SevenNet-0 (machine-learned potential) gives bcc Ba an elastic constant C11 of -6.71 GPa, an elastic constant C12 of 16.96 GPa and an elastic constant C44 of 16.18 GPa. As measured, it has a C11 of 12.6 GPa (single crystal), a C12 of 8 GPa (single crystal) and a C44 of 10 GPa (bcc).